DFT results

Within GGA-PBEsol, a copper atom occupying a gallium lattice site (Cu(Ga)) in V6GaSi [Pm-3, #200] (1 out of 4) is found to have a lattice constant a of 4.693 Å, a mean distance from the doped site to its 12 nearest neighbours of 2.627 Å and a change in volume per atom of -0.573 %.

LiAgSe [P21, #4] was studied in GGA-PBEsol, where its lattice constant a equals 4.105 Å, its lattice constant b equals 7.865 Å and its lattice constant c equals 6.751 Å.

Within GGA-PBEsol, YTi2Si2 [P-3m1, #164] is found to have a lattice constant a of 4.065 Å, a lattice constant c of 7.068 Å, a density of 3.954 g/cm³, a mean distance to the nearest neighbour of 2.605 Å and a mean distance from Ti to its 7 nearest neighbours of 2.713 Å.

A silver atom occupying a nickel lattice site (Ag(Ni)) (site 2 of 2) in PtNi3Al4 [P4/mmm, #123] (8.33% Ag-doped) was studied in GGA-PBE, where its lattice constant a equals 5.886 Å, its lattice constant c equals 3.024 Å, its mean distance from the doped site to its 8 nearest neighbours equals 2.601 Å and its change in volume per atom equals 2.307 %.

ScVGe2 [Pmn21] was studied in GGA-PBE, where its lattice constant a equals 3.744 Å, its lattice constant b equals 6.900 Å, its lattice constant c equals 5.201 Å, its density equals 5.962 g/cm³, its mean distance to the nearest neighbour equals 2.594 Å and its shortest distance between two atoms equals 2.558 Å.

Within GGA-PBEsol, Ga substituting for Hg (site 1 of 4) in Hg4ZnSe5 [R3m] (25% Ga) is found to have a lattice constant a of 4.266 Å, a lattice constant c of 51.68 Å, a mean distance from the doped site to its 4 nearest neighbours of 2.534 Å and a change in volume per atom of -1.795 %.

BiSbS2I2 [Pmc21, #26] was studied in PBE+D3(BJ), where its lattice constant a equals 4.105 Å, its lattice constant b equals 10.15 Å, its lattice constant c equals 8.449 Å, its density equals 6.120 g/cm³, its mean distance to the nearest neighbour equals 2.766 Å and its mean spacing of the layers equals 10.15 Å.

Within GGA-PBEsol, Sc2Ta2Al3 [Cmmm] is found to have a lattice constant a of 5.230 Å, a lattice constant b of 9.058 Å and a lattice constant c of 5.265 Å.

A bismuth atom occupying a zirconium lattice site (Bi(Zr)) in ordered Hf0.5Zr0.5O2 [Cmmm, #65] (1 out of 4) was studied in GGA-PBEsol, where its lattice constant a equals 6.879 Å, its lattice constant b equals 6.878 Å, its lattice constant c equals 3.255 Å, its mean distance from the doped site to its 6 nearest neighbours equals 2.214 Å and its change in volume per atom equals 2.409 %.

Within r²SCAN, Ta2F [Fmmm, #69] is found to have a lattice constant a of 3.398 Å, a lattice constant b of 4.288 Å and a lattice constant c of 13.16 Å.

GeSi4C [Imm2, #44] was studied in GGA-PBEsol, where its lattice constant a equals 3.588 Å, its lattice constant b equals 3.654 Å, its lattice constant c equals 15.56 Å, its density equals 3.207 g/cm³, its mean distance to the nearest neighbour equals 2.179 Å and its shortest distance between two atoms equals 2.029 Å.

Within LDA, wurtzite Si0.5Ge0.5 [P63mc, #186] is found to have a lattice constant a of 3.875 Å and a lattice constant c of 6.403 Å.